DFT (r2SCAN) gives TiCo3H in Pm-3m a saturation magnetization of 0.45 T and an electron spin polarisation at ε_F of -90 %.
DFT (r2SCAN) predicts that BaSrCa4 in F-43m has a saturation magnetization of 0.001 T and an electron spin polarisation at ε_F of 26 %.